Calculated properties

We ran EV93 on Br substituting for Se in Cu2SiSe4 (I-42m) (1 in 20) and found that its electronic DOS in a window of about ±0.4 eV centered on the Fermi energy is 0.703 states/eV per atom. When a (100)-oriented slab of Ta₈Pd (thickness t ≈ 10 Å) is calculated with HSE06 hybrid DFT, the computed VBM–CBM gap is 0.0 eV.